{"compound": "wurtzite GaN", "space_group": "P63mc", "system": "B on Ga's site next to Mn on Ga's site, charge -1, spin 5/2, about C1 symmetry, nucleus: Ga with 4 N at 1.91 to 1.96 Å, 3.25 Å from the atom with the most spin", "method": "HSE06", "nuclear quadrupole coupling constant (NQCC) of gallium-69 [MHz]": -12.5, "quadrupolar asymmetry parameter ηQ": 0.20, "atomic spin population (Voronoi partitioning) [electrons]": 0.009, "site-projected net spin of s character (PAW sphere) [electrons]": 0.002, "integrated p spin density inside the atomic PAW sphere [electrons]": 0.003, "d contribution to the site's PAW-sphere spin magnetisation [electrons]": 0.002}